- Cu3AsSe4 (I-42m), (111) surface: r2SCAN surface energy 0.33 J/m²
- BaNd<sub>2</sub>S<sub>4</sub> (#122), P<sub>S</sub>: the study of a defect (r²SCAN+rVV10, against HSE06's band edges) defect's formation energy in mid-gap, under the growth that favours it 1.21 eV
- Cu4GaP10 (R3m): r2SCAN volume 16.9 Å³ per atom
- Zn<sub>3</sub>TeS<sub>2</sub> (#9): HSE06 magnetic moment 0.00 μB per atom
- Pb<sub>8</sub>Sn<sub>7</sub>RuTe<sub>16</sub> (#8): r²SCAN+rVV10 shear modulus 21 GPa, Young's modulus 52 GPa
- Sm3ThAs4 (Cmmm): r²SCAN+rVV10 shear modulus 57 GPa, Young's modulus 140 GPa
- Mg3CdS4 (P-43m): the study of doping limits (r²SCAN, against HSE06's band edges) p-type doping limit above the valence-band top 0.42 eV, n-type doping limit below the conduction-band bottom -0.16 eV
- TmCu4Ag (No. 216): r2SCAN (remark: 4f moments left out) magnetic moment 0.00 μB per atom
- Co<sub>3</sub>Pb<sub>5</sub>Ge (#12): r2SCAN formation energy 0.27 eV per atom
- Ag<sub>2</sub>HgSiTe<sub>3</sub>Se (11-1) surface (#8): r²SCAN+rVV10 surface energy 0.38 J/m²
- MgMnTi<sub>2</sub>O<sub>6</sub> (#146): r2SCAN volume 10.5 Å³ per atom
- Zn<sub>4</sub>O(AsO<sub>4</sub>)<sub>2</sub> (#14): r²SCAN+rVV10 density 5.22 g/cm³, energy above competing phases 2 meV/atom, cohesive energy 4.15 eV/atom
- Ta<sub>2</sub>BeSi (100) surface (#11): learned potential, on a structure that it relaxed and DFT didn't adsorption energy of CO by a learned potential, on a structure that it relaxed and DFT didn't -2.03 eV
- Ta<sub>3</sub>Te<sub>2</sub> (#139): r2SCAN shear modulus 26 GPa, Young's modulus 66 GPa
- Ca<sub>3</sub>Pt<sub>2</sub>Bi<sub>3</sub> (#63): r²SCAN+rVV10 volume 25.8 Å³ per atom
- Zr<sub>2</sub>ZnGa<sub>2</sub> (#127): r2SCAN volume 18.1 Å³ per atom
- Zr<sub>2</sub>Ti<sub>3</sub>Si<sub>4</sub> (100) surface (#14): r2SCAN work function 4.85 eV
- Li<sub>2</sub>Ni<sub>4</sub>Si<sub>4</sub>O<sub>13</sub> (#2): r²SCAN+U largest atomic moment 1.72 μB, magnetisation 0.00 T, lead of parallel spins over the best other order -5 meV per magnetic atom
- NbGaGe (010) surface (#63): the study of adsorption in HSE06 (starting from r²SCAN's structures) adsorption energy of H by HSE06 -0.07 eV, adsorption energy of N by HSE06 0.30 eV, adsorption energy of H less that of N by HSE06 -0.37 eV
- CoZn<sub>3</sub> (#139): r2SCAN volume 12.4 Å³ per atom
- Ho<sub>5</sub>Sb<sub>4</sub>Se (#87): r²SCAN+rVV10 shear modulus 46 GPa, Young's modulus 114 GPa
- SnGe3O8 (Immm), Bi on Sn's site: r²SCAN, against HSE06's band edges defect's donor level, below the conduction-band bottom 1.00 eV, defect's deepest level, from the nearer band edge 1.00 eV
- CuMgF<sub>5</sub> (#15): r2SCAN elongation of the equilibrium shape 1.53, flatness of the equilibrium shape 1.17, share of the equilibrium shape on its main form of face 54 %, mean surface energy of the equilibrium shape 0.544 J/m², formation energy of a 5 nm particle -2.481 eV per atom, sphericity of the equilibrium shape 0.86
- Pt3In7 (Im-3m), neutral Pt vacancy: PBEsol change of the net moment by a vacancy 0.00 μB
- Cr<sub>3</sub>GaN (#115): r2SCAN density 6.35 g/cm³, energy above competing phases 45 meV/atom, cohesive energy 3.97 eV/atom, states at Fermi level 0.48 per eV per atom
- TlBiO<sub>3</sub> (#161): r2SCAN volume 15.6 Å³ per atom
- InTi3N2 (P63/mmc), (10-10) surface: r2SCAN (remark: on (10−10), with the saddle 0.02 eV below the gas) barrier to splitting gaseous NH3 in r2SCAN 0.00 eV
- inverse perovskite Ca<sub>3</sub>SnO, Ge<sub>O</sub>: the study of a defect (r²SCAN, against HSE06's band edges) defect's formation energy in mid-gap, under the growth that favours it 3.73 eV
- rock-salt VH (331) surface: r2SCAN surface energy 2.07 J/m²
- HoGa (221) surface (#221): r2SCAN work function 3.52 eV
- ordered Hf<sub>0.5</sub>Zr<sub>2.5</sub>N<sub>2</sub> (#12): r²SCAN, harmonic lowest optical phonon at Γ (negative if imaginary) by r2SCAN 124 cm⁻¹, highest phonon at Γ without the LO shift by r2SCAN 532 cm⁻¹, lowest phonon among the waves that double the cell (negative if imaginary) by r2SCAN 26 cm⁻¹, most imaginary phonon (negative, or 0 if there is none) by r2SCAN 0 cm⁻¹, top of the phonon spectrum by r2SCAN 554 cm⁻¹, mean phonon frequency by r2SCAN 296 cm⁻¹
- La<sub>3</sub>RhSn<sub>2</sub> (#62): r²SCAN+rVV10 bulk modulus 50 GPa